Simulation summary

compound  space group  case  theory  remark  formation energy E_f [eV]
Si3GeSn2  P3m1  neutral Si vacancy (site 6 of 6), 36-atom cell, from the pure elements  r2SCAN meta-GGA  doubtful: a label or description may not fit the structure that was computed  1.53
V2ZnN (vanadium zinc nitride)  P6_3/mmc, No. 194  point defect Vac_V (q = 0), supercell size: 32 atoms, reference: pure elements  PET-OMat-S (machine-learned potential)  -  1.80
MgZrCo intermetallic  Cmcm, No. 63  point defect V_Zr (q = 0), supercell size: 36 atoms, reference: pure elements  MACE-MPA-0 (machine-learned potential)  -  3.32
Pb6CdSnS8  P2/m  neutral S vacancy (next to 1 Cd and 5 Pb), 32-atom cell, from the pure elements  r2SCAN+SOC  doubtful: it includes the strain energy of another functional's geometry  2.17
ordered Ga0.5Al0.5As  P3m1, No. 156  point defect V_As (q = 0) (site 5 of 6), supercell size: 48 atoms, reference: pure elements  PET-OMat-S (machine-learned potential)  -  3.68
In2Al3PAs4  R3m, No. 160  point defect V_As (q = 0) (next to 4 In), supercell size: 40 atoms, reference: pure elements  DFT (PBEsol)  doubtful  2.03
Sc3SeS2  Immm, No. 71  point defect V_Sc (q = 0) (site 2 of 2), supercell size: 30 atoms, reference: pure elements  r2SCAN meta-GGA  -  0.67
CaMgNiGe2 (calcium magnesium nickel germanide)  I-4m2, No. 119  point defect Mg_Ni (q = 0), supercell size: 25 atoms, reference: pure elements  HSE06 hybrid DFT  doubtful: it includes the strain energy of another functional's geometry  -0.14
Ca3CrN3 (calcium chromium nitride)  Cmcm, No. 63  point defect V_Cr (q = 0), supercell size: 28 atoms, reference: pure elements  MACE-MPA-0 (machine-learned potential)  -  3.58
Si2CGe  Cmm2  neutral C vacancy (site 2 of 2), 32-atom cell, from the pure elements  DFT (PBEsol)  -  1.23
ScCuB  Cmcm  neutral B vacancy, 30-atom cell, from the pure elements  DFT (PBEsol)  -  2.62
CuAlSe2 (copper aluminum selenide)  P4_2/m, No. 84  point defect V_Se (q = 0), supercell size: 32 atoms, reference: pure elements  DFT-LDA  doubtful: it includes the strain energy of another functional's geometry  2.39